Simulation summary

PbCd3SeTe3 (#160) by PET-OMAD-S (machine-learned potential) → C44 1.97 GPa, Poisson's ratio (Voigt–Reuss–Hill average) 0.442, longitudinal acoustic velocity (polycrystalline average) 2.748 km s⁻¹, polycrystalline shear wave velocity 0.889 km s⁻¹, Debye temperature from elastic constants 91.77 K
TaB (Fm-3m), on the lattice of TaC by r2SCAN meta-GGA → C44 153.4 GPa, Poisson's ratio (Voigt–Reuss–Hill average) 0.255, longitudinal acoustic velocity (polycrystalline average) 6.667 km s⁻¹, polycrystalline shear wave velocity 3.821 km s⁻¹, Debye temperature from elastic constants 566.5 K
CaScAg2Ge2 (calcium scandium silver germanide) (#164) by MACE-MPA-0 (machine-learned potential) → C44 30.21 GPa, Poisson's ratio (Voigt–Reuss–Hill average) 0.281, longitudinal acoustic velocity (polycrystalline average) 4.258 km s⁻¹, polycrystalline shear wave velocity 2.350 km s⁻¹, Debye temperature from elastic constants 283.3 K
Sc5Ni4Ga intermetallic (#123) by PET-OMat-S (machine-learned potential) → C44 50.41 GPa, Poisson's ratio (Voigt–Reuss–Hill average) 0.311, longitudinal acoustic velocity (polycrystalline average) 5.405 km s⁻¹, polycrystalline shear wave velocity 2.833 km s⁻¹, Debye temperature from elastic constants 370.6 K
Hf3Rh4Ni (P4/mmm) by PET-OMat-S (machine-learned potential) → C44 72.78 GPa, Poisson's ratio (Voigt–Reuss–Hill average) 0.371, longitudinal acoustic velocity (polycrystalline average) 4.367 km s⁻¹, polycrystalline shear wave velocity 1.978 km s⁻¹, Debye temperature from elastic constants 262.6 K
Fe3Mn2Ni5 intermetallic (#156) by MACE-MPA-0 (machine-learned potential) → C44 63.47 GPa, Poisson's ratio (Voigt–Reuss–Hill average) 0.306, longitudinal acoustic velocity (polycrystalline average) 5.702 km s⁻¹, polycrystalline shear wave velocity 3.016 km s⁻¹, Debye temperature from elastic constants 449.4 K
BaCrSe3 (barium chromium selenide) (#221) by GGA-PBEsol (remark: not the ground state) → C44 16.59 GPa, highest spin moment of any atom 2.636 μ_B, Poisson's ratio (Voigt–Reuss–Hill average) 0.407, longitudinal acoustic velocity (polycrystalline average) 3.618 km s⁻¹, polycrystalline shear wave velocity 1.435 km s⁻¹, Debye temperature from elastic constants 168.4 K
AgCuCdSiTe4 (#82) by PET-OMat-S (machine-learned potential) → C44 23.60 GPa, Poisson's ratio (Voigt–Reuss–Hill average) 0.327, longitudinal acoustic velocity (polycrystalline average) 3.398 km s⁻¹, polycrystalline shear wave velocity 1.724 km s⁻¹, Debye temperature from elastic constants 184.2 K